atomic B on the Al/Co-terminated CoAl(110) surface, 1.5 B atoms/nm², most stable site / rev-vdW-DF2 / height of B above the clean surface's top atoms 1.01 Å / distance from B to the nearest Co 1.83 Å / Bader charge of B -0.51 e